First-principles data

When CaLaAgGa (space group #216) is calculated with r²SCAN, the average DOS within approximately ±0.2 eV of the Fermi level is 0.607 states/eV per atom and the average electron speed at the Fermi level is 4.712 10⁵ m/s.
When WGa₂ (space group #63) (in the WAl₂ lattice) is calculated with LDA, the average DOS within approximately ±0.2 eV of the Fermi level is 0.262 states/eV per atom.
When VCu (space group #221) is calculated with AM05+SOC, the average DOS within approximately ±0.2 eV of the Fermi level is 1.072 states/eV per atom.
When WTi₂VC₄ (space group #25) is calculated with HSE12s, the average DOS within approximately ±0.2 eV of the Fermi level is 0.529 states/eV per atom.
When TiPd2Zn (space group I4/mmm) is calculated with r2SCAN-L, the average DOS within approximately ±0.2 eV of the Fermi level is 0.786 states/eV per atom and the average electron speed at the Fermi level is 1.556 10⁵ m/s.
When ZrRuZnIn (space group #216) (in the ZrCoZnIn lattice) is calculated with r2SCAN-L, the average DOS within approximately ±0.2 eV of the Fermi level is 0.808 states/eV per atom and the average electron speed at the Fermi level is 3.206 10⁵ m/s.
When TaAu (space group #67) is calculated with LDA, the average DOS within approximately ±0.2 eV of the Fermi level is 0.685 states/eV per atom and the average electron speed at the Fermi level is 4.901 10⁵ m/s.
We ran r2SCAN+SOC on LuHfN (space group #187) (in the ScHfN lattice) and found that its average DOS within approximately ±0.2 eV of the Fermi level is 0.332 states/eV per atom.